DFT results

hexagonal RbZnP (space group P-6m2, hexagonal) / DFT (PBEsol) (remark: without LO-TO splitting) / highest zone-center phonon: 320 cm⁻¹
tetragonal ordered Hf0.5Ti1.5Cu (space group P4mm, tetragonal), neutral antisite Hf on the Cu sublattice (13-fold site), 24-atom simulation cell / r2SCAN+rVV10+SOC / density of states within about 0.4 eV of the Fermi level: 0.841 states/eV per atom
cubic HfZr3Mn4Rh4Ge4 (space group P-43m, cubic) / r2SCAN meta-GGA / electron effective mass: 1.88 electron masses
trigonal TiWCo8Al2 (space group P3m1, trigonal), neutral Co vacancy (site 4 of 4), 36-atom supercell, referenced to the pure elements / DFT (PBEsol) / formation energy: 1.41 eV
tetragonal La2PdPtGa4Al8 (space group I4/mmm, tetragonal) / r2SCAN+rVV10 (remark: doubtful: it includes the strain energy of another functional's geometry) / formation energy: -0.73 eV per atom
rhombohedral RuGaF6 (space group R-3, rhombohedral), neutral Ru vacancy, 32-atom simulation cell / DFT (PBEsol) / net spin moment of the cell: 6 μB / largest spin moment on one atom: 1.205 μB
Mn2Pd6Ag (space group C2/m), (100) surface, 16.4 Å film / DFT (PBEsol) (remark: not the ground state) / density of states within about 0.2 eV of the Fermi level: 0.757 states/eV per atom / spin polarisation near the Fermi level: 2.89 % / largest spin moment on one atom: 4.141 μB
tetragonal MgIn2SiO6 (space group I4/m, tetragonal) / r2SCAN meta-GGA (remark: doubtful) / hole mass (harmonic mean over directions): 2.288 m_e
monoclinic CoCl3 (space group C2/m, monoclinic), nanosheet, 3 ML / rVV10 / electron effective mass: 3.51 electron masses
Sr2SiS4 (space group P21/m), I substituting for S (site 2 of 3), 1 in 16 / r2SCAN meta-GGA / substitution energy: 1.74 eV
hexagonal Y3ZnGa3Ge2(10-10) (space group P-62m, hexagonal), 18.3 Å slab / HISS / theoretical band gap: 0.00 eV
α′-Ag3In(311), 6.2 Å slab / DFT (PBEsol) / work function: 4.22 eV